Simulation summary

r²SCAN+rVV10 gives Pca2₁ Hf0.25Zr0.75O2 with 6.25% Sr on cation sites, compensated by vacancies on 3.12% of O sites (relaxed lattice parameters and positions (zero stress), one Zr23Hf7Sr2O62 SQS, no configurational averaging) an effective coordination number of Sr of 6.2, a mean bond length of Sr of 2.456 Å, an effective coordination number of Zr of 6.5, a mean bond length of Zr of 2.139 Å, an effective coordination number of Hf of 6.6 and a mean bond length of Hf of 2.125 Å.